Simulation summary

Zn4Te3Se (Amm2); PET-OMAD-S (machine-learned potential); volume: 26.6 Å3/atom